Computed values

SCAN gives GaSi2GeC3N (space group Pm) (remark: doubtful: it includes the strain energy of another functional's geometry) an energy of mixing ΔE_mix (reference states: GaSi3C3N and GaGe3C3N, both in space group Pm) of -14.43 meV per atom.